Calculated properties

Experimentally, SiO2 (hexagonal) has a density of 2650 kg/m³ (298 K).
Q: What does DFT-r2SCAN give for pyrite-type silica (space group Pa-3, no. 205)?
A: The density is 4.545 g/cm³, the mean distance to the nearest neighbour is 1.816 Å, the lattice constant a is 4.445 Å and the mean distance from the Si site to its 6 nearest neighbours is 1.816 Å.